crystal; symmetry; system; functional; remark; result
VN/Al0.86B0.14N/VN stack in short circuit ((0001)-oriented wurtzite film, N-terminated (111) electrodes); -; monodomain ordered-alloy slab of 8 cation planes, minority cations forming zigzag chains, NaCl-structure VN strained to be commensurate with the slab; r2SCAN+rVV10; "not checked against measurements; an electrode reconstructed; an interface reacted; sensitive to spin"; electric displacement at the centre of the film 137.4 μC/cm2
amorphous SiO2 surface with F at an areal density of 4.1 atoms/nm²; -; N atom (bonded to H and 2 C, and to Si of the surface) of intact adsorbed HNMe2, surface concentration Γ = 0.69 nm⁻²; r2SCAN on r2SCAN+rVV10 geometries; "one small patch, and a learned potential made the glass; the surface is metastable, as it has a lower form"; "ground-state q_Bader(N) -1.24 e; final-state partial charge on N from Bader analysis, including the charge of the core hole -1.25 e; Bader electron gain ΔN of the adsorbate in response to core ionization (overestimates the transferred charge) 0.13"
monoclinic hafnia; P2_1/c, #14; W-for-Hf substitution adjacent to a Zr-for-Hf substitution (W_Hf–Zr_Hf), in the q = +2 charge state; DFT-r2SCAN; -; "Bader charge on a single Hf atom at 4.1 Å from the defect centre 2.66 e; Bader charge on a single Hf atom at 4.5 Å from the defect centre 2.66 e; Bader charge on a single Hf atom at 4.7 Å from the defect centre 2.67 e"
(111) surface of copper, initially bare, with 4.6 hydrogen atoms added per square nanometer; -; recoil ejection of CuH from the surface, collective kick of the CuH unit (shared ligands in) along the surface normal, outward, 9 Cu–Cu, 1 Cu–H and 2 H–Cu bonds to the surface, Cu at −0.91 Å relative to the highest atom, 0.66 nm² cell, 0 K; DFT-r2SCAN; -; "average net atomic charge (Bader) per Cu atom bonded to it before the recoil is applied 0.04 e; average net atomic charge (Bader) per H atom bonded to it before the recoil is applied -0.26 e"
beta-silicon nitride; P6_3/m, #176; Ir at an interstitial site (Ir_i), charge +2, spin 1/2, about Ci symmetry, nucleus: N with 3 Si at 1.75 to 1.76 Å and 1 Ir at 2.53 Å, 2.53 Å from the atom with the most spin, mean of 2 alike; DFT-HSE06; -; "¹⁴N isotropic hyperfine coupling constant 20.1 MHz; nitrogen-14 anisotropic hyperfine parameter (A∥ − a)/2 6.45 MHz; quadrupolar coupling constant CQ for nitrogen-14 -1.20 MHz; EFG asymmetry (Vxx − Vyy)/Vzz 0.30; atomic spin population (Voronoi partitioning) 0.118 electrons; l = 0 projected spin population in the atom's PAW sphere 0.008 electrons"
subsurface interstitial H under the TiN(100) surface; -; the most weakly bound atom of an adsorbed layer of 9.8 H atoms/nm² (7 per cell), with the others left on the surface, most stable site 2.15 to 4.3 Å deep; rev-vdW-DF2; "this method missed its lab check on pure metals; reference state: metastable, as a structure with two adatoms bonded lies lower"; ΔE vs. H(ads) 1.91 eV
InAs; F-43m; in tension along [211], other stresses relaxed; RPBE; the same calculation in r2SCAN missed its lab check; ideal strength in tension (first peak of the true stress vs. strain curve) 7.55 GPa
free-standing (001) slab of tetragonal (P42/nmc) Hf0.5Zr0.5O2 with 6 cation layers; -; indexed with a = 3.6 Å, b = 3.6 Å, c = 5.2 Å, alternating Hf/Zr layers, coverage of 1 HF per 26 Å² surface cell on each side; r2SCAN on r2SCAN+rVV10 geometries; "not checked against measurements; the film left that phase as it relaxed, and what it became depends on the search; sensitive to the arrangement of H"; magnitude of the vacuum-level step across the film 0.14 eV